| Compound | System | Method | Mean distance to the nearest neighbour [Å] | Height between the outermost atoms [Å] | Distance from a replaced site to the nearest atom of the rest of the film [Å] |
|---|---|---|---|---|---|
| SiO2 | slab model of the (110) surface, ≈12 Å thick, O → Se substitution at the outermost O sites | PBE | 1.662 | 13.74 | 2.081 |